## C6H6BrNO in P21/c
r²SCAN+rVV10 results
E_hull: 400 meV atom⁻¹
cohesion energy: 4.68 eV atom⁻¹
crystallographic density Dx: 2.03 g/cm3

## Na3ZrV2Se6 in C2/m
r²SCAN results
4d-projected electron count per Zr site in the occupied bands: 2.6
3d-projected electron count per V site in the occupied bands: 3.7
band center ε_3d − E_VBM of occupied V states: -1.35 eV
4p-projected electron count per Se site in the occupied bands: 4.9
band center ε_4p − E_VBM of occupied Se states: -2.91 eV

## CaMg3Zn8 in P3m1
r²SCAN results
atomic volume: 16.9 Å³ per atom

## HfNbC2 in R-3m
r²SCAN results
reflection dip wavelength λ_dip: 600 nm
minimum reflectance of the dip: 28 %